Calculated properties

DFT-PBE predicts that a zinc substitutional on magnesium (Zn_Mg) in MgInAlO4 (magnesium indium aluminum oxide) (R3m, rhombohedral) (1 out of 4) has a unit cell dimension a of 3.310 angstrom, a lattice constant c of 25.55 angstrom, a mean distance between the dopant and its 4 nearest neighbours of 1.998 angstrom and a relative change in volume per atom of 0.244 %.